GdYF6 in P-3, no. 147; r2SCAN meta-GGA (remark: the magnetic order is undecided); largest local moment: 6.88 μ_B; J_s: 0.74 T; min(E_non-FM) − E_FM: 0.0 meV per magnetic atom
NaGdTiO4 in P4/nmm, no. 129; DFT (PBE); heat of formation: -2.9 eV/atom
Sr2Cd3I10 in R-3m, no. 166; HSE06+D3; mean atomic volume: 37 Å^3/atom
Mn2SiO4 in Pc; r2SCAN meta-GGA; calculated minimum vertical gap between the valence and conduction bands: 2.57 eV